Computed values

| compound | case | theory | remark | result |
|---|---|---|---|---|
| amorphous WO3 with 4.1 OH per nm² (a model of tungsten's native oxide) | H2 adsorbed on a full inhibitor layer of trimethoxy(propyl)silane (bound by Si(nPr)(OMe)3 + H* → SiC5H13O2* + CH4O; 2.0 per nm²), 1.46 nm² cell | ωB97M-V//r2SCAN+rVV10 | r2SCAN+rVV10 missed its lab check on layers' densities and losses; one patch of a glass that a learned potential made | E_ads of the molecule (negative = bound) -0.08 eV |
| bare c-TaN(100) (distorted) | full inhibitor layer of pyridine (bound by pyridine → C5H4N* + ½ H2), 1.54 nm² cell, 5.2 molecules per nm² | RPBE//r2SCAN+rVV10 | r2SCAN+rVV10 missed its lab check on layers' densities and losses; its electronic state is in doubt; r2SCAN+rVV10's magnetism here may be an artefact | total reaction energy of the layer divided by its number of molecules -0.19 eV |
| clean W(110) surface | bis(acetylacetonato)dioxomolybdenum adsorbed on a full inhibitor layer of acetic acid (bound by AcOH → C2H3O2* + ½ H2; 7.4 per nm²), less one molecule per cell,, 1.48 nm² cell | r2SCAN+rVV10 | - | nearest-neighbour distance from the molecule's O to inhibitor H 2.04 Å; Mo height of the precursor above the pristine layer's top heavy atom 2.7 Å; q_Bader of the adsorbed molecule -0.37 e |
| pristine (100) surface of TiN | reaction Mo(CO)6 → Mo(CO)5* + CO* at a full inhibitor layer of pivalic acid (bound by tBuCOOH → C5H9O2* + ½ H2; 3.9 per nm²), 1.78 nm² cell | optB88-vdW//r2SCAN+rVV10 | not checked against measurements; from a constrained structure, not a true saddle; the reference layer relaxed to a lower form | saddle-point energy relative to the isolated reactants 5.47 eV; increase in TS energy caused by the inhibitor, relative to the uninhibited surface, each at its best site 6.29 eV |